First-principles data

B3LYP-D4/C-PCM with 12 explicit outer waters predicts that the [Co(C5H7O2)(H2O)4]2+ cation in aqueous media (octahedral, singlet, ligand bound by 2 carbonyl O; ligand, in any protonation state: acetylacetonate) has a ⟨r(Co–O_carbonyl)⟩ of 1.874 Å, an average Co–OH₂ bond length of 1.931 Å, a number of solute–outer water hydrogen bonds with the solute as donor of 8 and a total number of HBs accepted from the outer solvating waters of 1.